DFT results

| Crystal | Case | Method | Remark | Result |
|---|---|---|---|---|
| Cl diffusion along the Σ5 (001) twist GB in fcc Cu | - | RPBE | the same calculation in r2SCAN missed its lab check | relative energy of substitutional Cl, referenced to the most stable Cl state there 0.06 eV; energy of the Cl–vacancy complex on Cu sites above the most stable Cl configuration there 0.00 eV; energy difference between the Cl interstitial or interstitialcy and the most stable state of Cl there 0.59 eV |
| chlorine diffusion along the coincidence-site-lattice interface between rhodium (111) and titanium-terminated TiN(111) | matched at 16:13 surface cells, rotated by 13.9°, TiN strained by -0.4% and -0.4% | DFT-PBEsol | the same calculation in r2SCAN missed its lab check; an idealized interface | relative energy of substitutional Cl, referenced to the most stable Cl state there 0.05 eV; energy of the Cl–vacancy complex on Rh sites above the most stable Cl configuration there 0.00 eV; energy difference between the Cl interstitial or interstitialcy and the most stable state of Cl there 1.57 eV |